First-principles data

When a C-on-N substitution (C_{N}) (next to 3 Ga and 3 In) in GaIn2Sc3N6 in P-3m1 (substituted fraction x = 1/18) is calculated with hybrid DFT (HSE06) (remark: doubtful: it includes the strain energy of another functional's geometry), the ΔE_sub is 3.42 eV.